PtPd4Bi, (010) film, about 8 Å thick (on the ordered crystal's own axes) / WC / theoretical energy band gap: 0.00 eV
CsTlBr2 (R-3m), S substituting for Br, 1 in 14 / HSE06 / theoretical largest energy gap near the Fermi level: 2.766 eV / theoretical energy of the lowest unoccupied state relative to the highest occupied state: 0.727 eV / M_tot per cell: 1 Bohr magnetons / largest on-site spin moment: 0.399 Bohr magnetons
Ta5Rh (P4/mmm, No. 123) / r2SCAN / lattice constant a: 3.255 Å / lattice parameter c: 9.768 Å / ρ: 16.17 g/cc / mean nearest-neighbour (NN) spacing: 2.810 Å / minimum nearest-neighbour distance: 2.785 Å
CdI2-type SiS2 (P-3m1), sheet, 1 layer / r2SCAN+D3(BJ) (remark: doubtful: two programs disagree under rVV10) / reciprocal of the direction-averaged inverse hole effective mass: 0.330 m_e